Ga3AlO6 in R3, neutral Ga vacancy (site 2 of 3), 40-atom cell | AM05 | net magnetic moment of the simulation cell (spin only) 3 μB | maximum local spin moment 0.373 μB
Cd3Zn3S5Se in P3m1, neutral Zn vacancy (site 1 of 3), 36-atom cell | DFT-PBEsol (remark: doubtful: the moment doesn't fit the electron count, so bands are partly filled on this k-mesh) | net magnetic moment of the simulation cell (spin only) 1.111 μB | maximum local spin moment 0.137 μB